Simulation summary

crystal; system; method; remark; result
the reaction NH3* → NH2* + H* on Ir(111) precovered with 9.7 O per nm²; 1.03 nm² cell; harmonic transition-state theory on RPBE//rev-vdW-DF2; "the layer rearranges into a higher form than its reference, and a lower one may exist; the barrier may be too high, as the path starts above the reactants' lowest state; the search may have missed a lower arrangement of the layer"; "base-10 logarithm of the forward reaction rate constant in s⁻¹ at 200 °C -6.1; base-10 logarithm of the forward reaction rate constant in s⁻¹ at 300 °C -2.8; base-10 logarithm of the forward reaction rate constant in s⁻¹ at 400 °C -0.4; log10 of the site-normalized backward rate constant in s⁻¹ at unit coverages, 300 °C 11.3"
the gas-phase protolysis Hf(N(CH3)2)4 + H2O2 → Hf(N(CH3)2)3(OOH) + HN(CH3)2; -; ωB97X-D3(BJ); -; "activation entropy ΔS‡ at 298 K and 1 bar for the singlet pathway from isolated reactants -185.7 J/(mol K); ΔZPVE from the separated reactants to the singlet TS -0.6 kJ mol⁻¹"
cubic Sc₂O₃; complex formed by Zr incorporated on the Sc sublattice and F incorporated on the O sublattice, ground-state configuration in each charge state; r²SCAN; not checked against measurements; "(+/0) defect level above the top of the valence band 4.00 eV; pressure derivative of the (+1/0) level position above the valence-band maximum 12 meV/GPa; pressure coefficient of the (+1/0) transition level relative to the conduction band, as depth below the CBM -4 meV/GPa"
BeCl₂ sublimation; framework structure, space group I41/acd, 16 formula units per primitive cell; rev-vdW-DF2; this method missed its lab check on differences between like compounds; zero-point energy contribution to the sublimation enthalpy -3.9 kJ mol⁻¹